## Mn3Fe4Co2Ni (Pmmm)
DFT-r2SCAN results
remark: doubtful: it includes the strain energy of another functional's geometry
formation enthalpy: 0.28 eV atom⁻¹